DFT results

DFT (LDA) predicts that Pt [P63/mmc] has an energy of formation of 0.03 eV per atom.
revTPSS gives IrPtZn2 [P4/mmm] an energy of formation of -0.37 eV per atom.
r2SCANh gives Cs8MnSn8I7O48 [P312] an energy of formation of -1.12 eV per atom.
DFT-r2SCAN gives RuW<sub>2</sub>N [P-6m2] an energy of formation of -0.27 eV per atom.
DFT-r2SCAN predicts that Ti<sub>3</sub>Zr<sub>6</sub>Au<sub>2</sub>N<sub>8</sub> [P6<sub>3</sub>/mmc] has an energy of formation of -1.60 eV per atom.
r2SCAN+U+rVV10 predicts that FeN<sub>2</sub>O<sub>6</sub> [C2/c] has an energy of formation of -0.62 eV per atom.
r2SCAN+rVV10 predicts that TlVO3 [P21/m] has an energy of formation of -2.11 eV per atom.
rev-vdW-DF2 gives Ga<sub>8</sub>SbBr<sub>8</sub>Cl<sub>7</sub> [C2] an energy of formation of -0.82 eV per atom.